Simulation summary

When Y₅SbSe₄ [Immm, No. 71] is calculated with r2SCAN+rVV10, the formation energy from the elements is -1.91 eV per atom.